Computed values

Formula  Space group  Method  Cell volume per atom [Å³/atom]
Fe2Au4Pd3  C2/m  PET-OMat-S (machine-learned potential)  16
W4Se7S  Cm  PET-OMat-S+D3(BJ) (machine-learned potential)  20
TiHf3P5  Cm  PET-MAD-S 1.6 (machine-learned potential)  19
Ir2PdGa3  P4/mmm  MACE-MPA-0 (machine-learned potential)  14
KLi2As  Pmmn  DFT (r2SCAN)  23
HfSn7B4N4  Cm  PET-OMat-S (machine-learned potential)  17
Ag4W4ZrHf3  I4mm  DFT (r2SCAN)  18
TaNbVW9  Imm2  SOGGA11  16
Sr4SiGeO8  Pc  SevenNet-0+D3(BJ) (machine-learned potential)  15
YZnAl  P-62m  DFT (r2SCAN)  20
CsKLiAlH6  F-43m  AM05  13
InAg  Pmma  DFT (PBEsol)  20